Calculated properties

r2SCAN on HSE06 geometries predicts that a Pd-on-Ga substitution in GaN (charge 0, spin 3/2, about C3v symmetry, nucleus: Ga with 4 N at 1.93 to 1.95 Å, 3.2 Å from the atom with the most spin, mean of 3 alike) (remark: the isotropic part lacks core polarization; in a test radical the isotropic part was over 25% off the all-electron value) has an isotropic ⁶⁹Ga hyperfine coupling a of -8.30 MHz and an axial ⁶⁹Ga hyperfine coupling b (A∥ = a + 2b) of 0.80 MHz.

DD-PBE0 on HSE06 geometries gives a P monovacancy adjacent to a N-on-P substitution in GaP (charge 0, spin 1/2, about C1 symmetry, nucleus: Ga with 1 N at 2.03 Å and 3 P at 2.38 to 2.40 Å, 3.39 Å from the atom with the most spin) (remark: this charge is never the stable one; the isotropic part lacks core polarization) an isotropic ⁶⁹Ga hyperfine coupling a of 99.8 MHz and an axial ⁶⁹Ga hyperfine coupling b (A∥ = a + 2b) of 4.75 MHz.